Computed values

formula, system, method, result
scheelite-type rubidium perrhenate, -, GW (G0W0 from r²SCAN), calculated minimum vertical band gap 7.785 eV
rhombohedral nickel carbide, "C-site Cl (ClC), 25% Cl", DFT-r2SCAN, electronic DOS in a window of about ±0.4 eV centered on the Fermi energy 0.626 states/eV per atom